Task: estimate the DFT-r2SCAN result for BaBi(SeO3)2Cl (No. 36).
Answer: ΔEf -1.56 eV atom⁻¹

Q: What does DFT-r2SCAN give for niobium germanide (Nb2Ge) (No. 129)?
A: The ΔEf is -0.43 eV atom⁻¹.

Q: What does r²SCAN+rVV10 give for bismuth tin selenide (Bi2Sn4Se7) (No. 12)?
A: The ΔEf is -0.41 eV atom⁻¹.

Q: What does DFT-r2SCAN give for CaAl2Sb2O7 (No. 155)?
A: The ΔEf is -2.51 eV atom⁻¹.

Q: What does r²SCAN+rVV10 give for Cs2Rb5O2Cl3 (No. 139)?
A: The ΔEf is -1.70 eV atom⁻¹.

Q: What does DFT-r2SCAN give for CsKNi(CN)4 (C2/c)?
A: The ΔEf is -0.21 eV atom⁻¹.

Task: estimate the DFT-r2SCAN result for Ba2AgTeO6 (No. 225).
Answer: ΔEf -1.87 eV atom⁻¹

Task: estimate the r²SCAN+U+rVV10 result for potassium iron chloride (K3Fe2Cl9) (No. 164).
Answer: ΔEf -1.59 eV atom⁻¹